Computed values

Within LDA, ZrIr2Ni (P4/mmm) (remark: doubtful: it includes the strain energy of another functional's geometry) is found to have an energy of formation of -0.62 eV per atom.